Simulation summary

When the etch step (*O)3Si(OH) + HF(g) + NH3(g) → (*O)3SiF + H2O(g) + NH3(g) (HF replacing OH, with NH3 as the proton's relay) on α-quartz SiO2(10-10) with 7.6 vicinal silanols per nm² (1.31 nm² surface cell) is calculated with r2SCAN+rVV10 (remark: a proton is already shared or passed in the adsorbed state), the ZPE correction to the coadsorption energy of both molecules before reaction is 0.24 eV.